Computed values

Crystal & Space group & System & Theory & Remark & Hf-177 isotropic HFCC [MHz] & ¹⁷⁷Hf dipolar HFC A_dip (A∥ = A_iso + 2A_dip) [MHz] \\
\hline
HfO2 & Pca21 & C on O's site next to F on O's site, charge +2, spin 1/2, on the O site with 3 Hf at a mean 2.10 Å and the O site with 3 Hf at a mean 2.10 Å, about C1 symmetry, nucleus: Hf with 7 O at 2.04 to 2.21 Å and 1 C at 2.85 Å, 2.85 Å from the atom with the most spin & HSE & the electron may be partly the host's own; the isotropic part lacks core polarization & 6.94 & 1.17 \\